First-principles data

crystal; method; length of the newly formed W–P bond in the first product [Å]; Mayer bond order of the new W-P bond in the first product; first product's Hirshfeld charge on tungsten [e]; newly formed H–Cl bond distance in product 2 [Å]; second-product Mayer bond order for the newly created H–Cl bond
gas-phase reaction WCl6 + PH3 → W(PH2)Cl5 + HCl; ωB97X-D3(BJ); 2.40; 1.28; 0.47; 1.28; 0.99